wurtzite AlN with Be on 4.17% of the cation sites and Zr on 4.17% of the cation sites, stress-free, one quasi-random Al44Be2Zr2N48 cell
functional: r²SCAN+rVV10
effective coordination number around Al: 4.0
average bond length of Al: 1.890 Å
effective coordination number around Be: 3.9
average bond length of Be: 1.834 Å
effective coordination number around Zr: 4.0
average bond length of Zr: 2.046 Å

Al:Hf0.5Zr0.5O2 in the antipolar Pbca phase, 6.25 cation% Al, with compensating V_O on 1.56% of O sites, clamped to the polar phase's (001) plane at 0% biaxial strain, in its own lowest orientation, one quasi-random Hf15Zr15Al2O63 cell
functional: r²SCAN+rVV10
effective coordination number around Al: 4.9
average bond length of Al: 1.906 Å
effective coordination number around Hf: 6.8
average bond length of Hf: 2.130 Å
effective coordination number around Zr: 6.6
average bond length of Zr: 2.140 Å

wurtzite Al0.67Sc0.33N with In on 4.17% of the cation sites, stress-free, one quasi-random Al30Sc16In2N48 cell
functional: r²SCAN+rVV10
effective coordination number around Al: 4.0
average bond length of Al: 1.909 Å
effective coordination number around Sc: 4.0
average bond length of Sc: 2.076 Å
effective coordination number around In: 4.0
average bond length of In: 2.133 Å

wurtzite AlN doped with 50% Sc on the cation sites, (0001) film at -1% biaxial strain, one quasi-random Al24Sc24N48 cell
functional: r²SCAN+rVV10
effective coordination number around Al: 4.0
average bond length of Al: 1.909 Å
effective coordination number around Sc: 4.0
average bond length of Sc: 2.085 Å
effective coordination number around N: 3.8
average bond length of N: 1.977 Å

zincblende Al0.67Sc0.33N with 6.25% Hf and 2.08% charge-compensating vacancies on the cation sublattice, stress-free, one quasi-random Al28Sc16Hf3N48 cell
functional: r²SCAN+rVV10
effective coordination number around Al: 4.0
average bond length of Al: 1.913 Å
effective coordination number around Sc: 4.0
average bond length of Sc: 2.075 Å
effective coordination number around Hf: 3.9
average bond length of Hf: 2.031 Å

wurtzite-type AlN with zinc substituted on 8.33% and tantalum on 4.17% of the cation sites, stress-free, one quasi-random Al42Zn4Ta2N48 cell
functional: r²SCAN+rVV10
effective coordination number around Al: 4.0
average bond length of Al: 1.891 Å
effective coordination number around Zn: 4.0
average bond length of Zn: 2.019 Å
effective coordination number around Ta: 3.9
average bond length of Ta: 1.937 Å

Er-doped rocksalt AlN with 4.17% of the cation sites substituted, stress-free, one quasi-random Al46Er2N48 cell
functional: r²SCAN+rVV10
effective coordination number around Al: 5.9
average bond length of Al: 2.030 Å
effective coordination number around Er: 6.0
average bond length of Er: 2.196 Å
effective coordination number around N: 5.9
average bond length of N: 2.035 Å

rock salt AlN with compensating vacancies on 2.08% of the cation sites and compensating vacancies on 2.08% of the N sites, stress-free, Al47N47 cell
functional: r²SCAN+rVV10
effective coordination number around Al: 5.8
average bond length of Al: 2.010 Å
effective coordination number around N: 5.8
average bond length of N: 2.011 Å

polar orthorhombic (Pca21) ZrO2 with Al on 3.12% of the cation sites and Ta on 3.12% of the cation sites, stress-free, one quasi-random Zr30AlTaO64 cell
functional: r²SCAN+rVV10
effective coordination number around Al: 5.6
average bond length of Al: 1.968 Å
effective coordination number around Zr: 6.7
average bond length of Zr: 2.142 Å
effective coordination number around Ta: 6.5
average bond length of Ta: 2.041 Å

Al0.67Sc0.33N, layered hexagonal, buckling suppressed by constraint, B dopant on 8.33% of cation sites, clamped to the wurtzite phase's (0001) plane at -3% biaxial strain, one quasi-random Al28Sc16B4N48 cell
functional: r²SCAN+rVV10
effective coordination number around Al: 3.4
average bond length of Al: 1.814 Å
effective coordination number around Sc: 3.9
average bond length of Sc: 2.023 Å
effective coordination number around B: 2.9
average bond length of B: 1.466 Å

wurtzite-type AlN with calcium substituted on 4.17% and zirconium on 4.17% of the cation sites, stress-free, one quasi-random Al44Ca2Zr2N48 cell
functional: r²SCAN+rVV10
effective coordination number around Al: 4.0
average bond length of Al: 1.896 Å
effective coordination number around Ca: 4.0
average bond length of Ca: 2.232 Å
effective coordination number around Zr: 4.0
average bond length of Zr: 2.055 Å

polar orthorhombic (Pca21) HfO2 with Al on 3.12% of the cation sites and F on 1.56% of the anion sites, stress-free, one quasi-random Hf31AlO63F cell
functional: r²SCAN+rVV10
effective coordination number around Al: 5.9
average bond length of Al: 1.948 Å
effective coordination number around Hf: 6.7
average bond length of Hf: 2.128 Å
effective coordination number around O: 3.4
average bond length of O: 2.120 Å

B-Y codoped zincblende AlN with 12.5% and 12.5% of the cations replaced, respectively, stress-free, one quasi-random Al36B6Y6N48 cell
functional: r²SCAN+rVV10
effective coordination number around Al: 3.9
average bond length of Al: 1.898 Å
effective coordination number around Y: 4.0
average bond length of Y: 2.220 Å
effective coordination number around B: 3.1
average bond length of B: 1.532 Å

wurtzite-type AlN with boron substituted on 8.33% and yttrium on 8.33% of the cation sites, stress-free, one quasi-random Al40B4Y4N48 cell
functional: r²SCAN+rVV10
effective coordination number around Al: 4.0
average bond length of Al: 1.896 Å
effective coordination number around B: 3.4
average bond length of B: 1.597 Å
effective coordination number around Y: 4.0
average bond length of Y: 2.176 Å

w-Al0.67Sc0.33N with Be at 12.5% of the metal sites and charge-balancing vacancies at 4.17% of the N sites, stress-free, one quasi-random Al26Sc16Be6N46 cell
functional: r²SCAN+rVV10
effective coordination number around Al: 3.9
average bond length of Al: 1.896 Å
effective coordination number around Sc: 4.0
average bond length of Sc: 2.086 Å
effective coordination number around Be: 3.1
average bond length of Be: 1.731 Å

Al0.67Sc0.33N (wurtzite, compensated vacancies, cation sites 4.17% vacant, N sites 4.17% vacant), stress-free, one quasi-random Al30Sc16N46 cell
functional: r²SCAN+rVV10
effective coordination number around Al: 4.0
average bond length of Al: 1.907 Å
effective coordination number around Sc: 4.2
average bond length of Sc: 2.100 Å
effective coordination number around N: 3.8
average bond length of N: 1.953 Å

lanthanum-doped zinc blende Al0.67Sc0.33N, 12.5 at.% on the cation sublattice, stress-free, one quasi-random Al26Sc16La6N48 cell
functional: r²SCAN+rVV10
effective coordination number around Al: 4.0
average bond length of Al: 1.925 Å
effective coordination number around Sc: 4.0
average bond length of Sc: 2.090 Å
effective coordination number around La: 4.0
average bond length of La: 2.352 Å

wurtzite AlN doped with 16.7% La on the cation sites, (0001) film at -3% biaxial strain, one quasi-random Al40La8N48 cell
functional: r²SCAN+rVV10
effective coordination number around Al: 3.9
average bond length of Al: 1.890 Å
effective coordination number around La: 4.0
average bond length of La: 2.312 Å
effective coordination number around N: 3.5
average bond length of N: 1.898 Å

wurtzite AlN doped with 33.3% Er on the cation sites, stress-free, one quasi-random Al32Er16N48 cell
functional: r²SCAN+rVV10
effective coordination number around Al: 3.9
average bond length of Al: 1.920 Å
effective coordination number around Er: 4.0
average bond length of Er: 2.207 Å
effective coordination number around N: 3.5
average bond length of N: 1.965 Å

monoclinic (P21/c) ZrO2 with Al on 6.25% and Ge on 3.12% of cation sites and compensating vacancies on 1.56% of O sites, stress-free, one quasi-random Zr29Al2GeO63 cell
functional: r²SCAN+rVV10
effective coordination number around Al: 5.1
average bond length of Al: 1.910 Å
effective coordination number around Zr: 6.5
average bond length of Zr: 2.129 Å
effective coordination number around Ge: 5.4
average bond length of Ge: 1.902 Å

layered hexagonal AlN (layers constrained to be planar) with 16.7% of the cations replaced by Sc atoms that fill adjacent basal planes one after another, stress-free, Al40Sc8N48 cell
functional: r²SCAN+rVV10
effective coordination number around Al: 4.7
average bond length of Al: 1.972 Å
effective coordination number around Sc: 4.7
average bond length of Sc: 2.052 Å
effective coordination number around N: 4.7
average bond length of N: 1.983 Å

layered hexagonal (held flat) Al0.75Sc0.25N with In on 4.17% of the cation sites, stress-free, one quasi-random Al34Sc12In2N48 cell
functional: r²SCAN+rVV10
effective coordination number around Al: 4.5
average bond length of Al: 1.970 Å
effective coordination number around Sc: 4.9
average bond length of Sc: 2.107 Å
effective coordination number around In: 4.9
average bond length of In: 2.141 Å

layered hexagonal (held flat) AlN with In on 16.7% of the cation sites, clamped to the wurtzite phase's (0001) plane at -3% biaxial strain, one quasi-random Al40In8N48 cell
functional: r²SCAN+rVV10
effective coordination number around Al: 3.4
average bond length of Al: 1.802 Å
effective coordination number around In: 3.2
average bond length of In: 2.027 Å
effective coordination number around N: 3.2
average bond length of N: 1.820 Å

Sc-alloyed AlN in the layered hexagonal phase (layers held flat, 41.7% Sc on cation sites, ordered in full columns along c), stress-free, Al28Sc20N48 cell
functional: r²SCAN+rVV10
effective coordination number around Al: 4.3
average bond length of Al: 1.972 Å
effective coordination number around Sc: 4.9
average bond length of Sc: 2.121 Å
effective coordination number around N: 4.5
average bond length of N: 2.028 Å

t-phase (P42/nmc) HfO2 with Al and Si dopants on 12.5% and 6.25% of the cation sites and compensating vacancies on 3.12% of the O sublattice, stress-free, one quasi-random Hf26Al4Si2O62 cell
functional: r²SCAN+rVV10
remark: the tetragonal cell is distorted, and is tetragonal only on average
effective coordination number around Al: 4.6
average bond length of Al: 1.844 Å
effective coordination number around Hf: 6.3
average bond length of Hf: 2.114 Å
effective coordination number around Si: 4.0
average bond length of Si: 1.657 Å

wurtzite AlN with Mg on 4.17% of the cation sites and O on 4.17% of the anion sites, stress-free, one quasi-random Al46Mg2N46O2 cell
functional: r²SCAN+rVV10
effective coordination number around Al: 4.0
average bond length of Al: 1.887 Å
effective coordination number around Mg: 4.0
average bond length of Mg: 2.020 Å
effective coordination number around N: 4.0
average bond length of N: 1.889 Å

(Mg, Sn) co-doped layered hexagonal AlN with 4.17% Mg and 4.17% Sn on the cation sites, layers held flat, stress-free, one quasi-random Al44Mg2Sn2N48 cell
functional: r²SCAN+rVV10
effective coordination number around Al: 4.6
average bond length of Al: 1.948 Å
effective coordination number around Mg: 4.8
average bond length of Mg: 2.076 Å
effective coordination number around Sn: 4.9
average bond length of Sn: 2.068 Å

layered hexagonal (held flat) AlN with Gd on 16.7% of the cation sites, clamped to the wurtzite phase's (0001) plane at +1% biaxial strain, one quasi-random Al40Gd8N48 cell
functional: r²SCAN+rVV10
effective coordination number around Al: 3.5
average bond length of Al: 1.858 Å
effective coordination number around Gd: 4.4
average bond length of Gd: 2.211 Å
effective coordination number around N: 3.2
average bond length of N: 1.870 Å

wurtzite AlN with Mg on 8.33% of the cation sites and Zr on 8.33% of the cation sites, stress-free, one quasi-random Al40Mg4Zr4N48 cell
functional: r²SCAN+rVV10
effective coordination number around Al: 4.0
average bond length of Al: 1.896 Å
effective coordination number around Mg: 4.0
average bond length of Mg: 2.055 Å
effective coordination number around Zr: 4.0
average bond length of Zr: 2.056 Å

zinc blende Al0.67Sc0.33N with B on 12.5% of the cation sites, stress-free, one quasi-random Al26Sc16B6N48 cell
functional: r²SCAN+rVV10
effective coordination number around Al: 4.0
average bond length of Al: 1.902 Å
effective coordination number around Sc: 4.0
average bond length of Sc: 2.073 Å
effective coordination number around B: 3.4
average bond length of B: 1.583 Å

rock salt Al0.67Sc0.33N with Ca on 12.5% of the cation sites and compensating vacancies on 4.17% of the N sites, stress-free, one quasi-random Al26Sc16Ca6N46 cell
functional: r²SCAN+rVV10
effective coordination number around Al: 5.0
average bond length of Al: 2.034 Å
effective coordination number around Sc: 5.5
average bond length of Sc: 2.182 Å
effective coordination number around Ca: 5.3
average bond length of Ca: 2.357 Å

Zn-Si codoped zincblende AlN with 16.7% and 16.7% of the cations replaced, respectively, stress-free, one quasi-random Al32Zn8Si8N48 cell
functional: r²SCAN+rVV10
effective coordination number around Al: 3.9
average bond length of Al: 1.882 Å
effective coordination number around Si: 3.9
average bond length of Si: 1.769 Å
effective coordination number around Zn: 3.9
average bond length of Zn: 2.006 Å